Simulation summary

When Sc6Ru3Pt2 (space group Immm) is calculated with PET-OMat-S (machine-learned potential), the enthalpy of formation is -0.74 eV/atom.